formula; space group; system; functional; remark; substitution energy E_sub [eV]
S6Se4Sn3Ti2; P3m1, #156; Bi incorporated on the Se sublattice (site 1 of 4), 1 in 12; PET-OMat-S+D3(BJ) (machine-learned potential); doubtful: a label or description may not fit the structure that was computed; 0.87
Pd4Zr3; R-3, #148; Ni incorporated on the Pd sublattice (site 2 of 3), 1 in 16; r2SCAN+rVV10; -; 0.99
ilmenite-type LiNbO3; -; Ba incorporated on the Nb sublattice, 1 in 8; SOGGA; doubtful: it includes the strain energy of another functional's geometry; 7.84
pyrite-type PdSe2; -; C incorporated on the Se sublattice, 1 in 16; r²SCAN; -; 3.45
BGaNP; Pmc21, #26; Ge incorporated on the B sublattice, 1 in 8; PET-OMat-S (machine-learned potential); -; 1.59
InScTe3; Cc, #9; Mn incorporated on the Sc sublattice, 1 in 6; rVV10; -; 3.10
TaPt3Se8; P-3m1; Cl substituting for Se (site 2 of 4), 1 in 24; r2SCAN+D3(BJ); -; 0.35
Al6Ge4PtY2; R-3m, #166; As incorporated on the Ge sublattice (7-fold site), 1 in 16; GGA-PBEsol; doubtful; -0.29
NaO6Pb2Sc; R3, #146; In incorporated on the Pb sublattice (site 1 of 2), 1 in 6; r²SCAN; -; -0.22
rocksaline MgMoN2; -; Na incorporated on the Mo sublattice, 1 in 8; r2SCAN+D3(BJ); -; 6.32
Ca2Ge3Ir4Zn; C222, #21; Sb incorporated on the Ge sublattice (5-fold site), 1 in 9; r²SCAN; -; 0.68
Al5As4GaSb2; P2, #3; Sn incorporated on the Al sublattice (site 1 of 3), 1 in 10; LDA; -; 1.38
Au2InNi2; C2/c, #15; Pb incorporated on the In sublattice, 1 in 6; MACE-MPA-0 (machine-learned potential); -; 0.81
BaCoGa4; Pmma, #51; Ni incorporated on the Co sublattice, 1 in 4; MACE-MPA-0 (machine-learned potential); -; -0.23
cubic Laves phase Cr2Ti; -; vanadium incorporated on the Cr sublattice, 1 in 16; LDA; doubtful: it includes the strain energy of another functional's geometry; 0.10
Ga2Al4AsSb5; P3m1; Si substituting for Al (site 2 of 4), 1 in 16; SevenNet-l3i5 (machine-learned potential); -; 0.85
chalcopyrite As2SiZn; -; Mg incorporated on the Zn sublattice, 1 in 10; r²SCAN; -; -0.44
InSe; Pmmn, #59; Pb incorporated on the In sublattice (6-fold site), 1 in 12; LDA; doubtful: it includes the strain energy of another functional's geometry; 0.06
O8TiZr3; Fmm2, #42; Bi incorporated on the Zr sublattice (4-fold site), 1 in 6; GGA-PBEsol; doubtful: it relaxed to a cell whose proportions differ from the given one's by over 8%; 8.06
Hf2Se8TaTi; C2/m, #12; P incorporated on the Se sublattice (next to 1 Hf and 2 Ta), 1 in 24; MACE-MPA-0 (machine-learned potential); doubtful: it includes the strain energy of another functional's geometry; 1.08
In3Te3Y10; P-62m, #189; Se incorporated on the Te sublattice, 1 in 6; r²SCAN; -; -0.30
Cd7Se2Te5; R3m, #160; Au incorporated on the Cd sublattice (site 4 of 7), 1 in 21; r²SCAN; -; 2.25
CN2Nb2W; P-6m2, #187; P incorporated on the N sublattice, 1 in 8; HSE; -; 2.03
PdRhSe3; R-3, #148; Nb incorporated on the Rh sublattice, 1 in 6; r²SCAN; -; -0.76
Sc5Pt4Zn; P4/mmm; Au substituting for Pt (next to 5 Pt, 8 Sc and 1 Zn), 1 in 16; MACE-MPA-0 (machine-learned potential); -; 0.92
In2GaAs3; Pm; C substituting for As (site 3 of 6), 1 in 12; GGA-PBEsol; -; 2.97
Ti3Ta4NbC4; P3m1; Hf substituting for Nb, 1 in 4; GGA-PBEsol; -; -0.02
SnSi7C8; C2; Ge substituting for C (site 1 of 4), 1 in 24; PBEsol+D3; doubtful: it includes the strain energy of another functional's geometry; 3.34
enargite-type Cu3PS4; -; Se incorporated on the S sublattice (site 1 of 3), 1 in 16; GGA-PBEsol; -; 0.50
NiRuY2; P4/mmm, #123; Lu incorporated on the Y sublattice, 1 in 16; N12; -; -0.18
CHfRu3; Pm-3m, #221; Sc incorporated on the Hf sublattice, 1 in 8; PET-OMAD-S (machine-learned potential); -; 0.30
FeO5PZn; P-1, #2; As incorporated on the P sublattice, 1 in 4; GGA-PBEsol; -; 3.74